| Compound | Symmetry | Case | Method | Remark | Net spin on all the Hf atoms [electrons] | Net spin on all the N atoms [electrons] | Net spin on all the O atoms [electrons] | Net spin on all the Zr atoms [electrons] |
|---|---|---|---|---|---|---|---|---|
| o-hafnium dioxide | Pca21, #29 | N(O)–Zr(Hf), net charge 0, electron spin 1/2, host O site with 3 bonds to Hf averaging 2.10 Å, symmetry close to C1 | DD-PBE0 on HSE06 geometries | the electron may be partly the host's own | -0.01 | 0.83 | 0.18 | -0.01 |